{"compound": "zircon-type ZrSiO4", "system": "Ru_Zr center", "method": "r2SCAN meta-GGA", "remark": "the spin is unsure", "m_loc(Ru), q = -1, PAW-sphere projection [μB]": 3.99}